phosphorus vacancy near the heterointerface of pseudomorphic In0.5Ga0.5P grown on GaAs(001), 6.3 Å into In0.5Ga0.5P from interface 1, local environment 2 Ga + 2 In | HSE06 (remark: one site in one model; a metastable level; this method missed its lab check) | thermodynamic charge-state transition energy (0/-1) from the valence band top of In0.5Ga0.5P: 1.19 eV | E_CBM(In0.5Ga0.5P) − ε(0/-1): 0.57 eV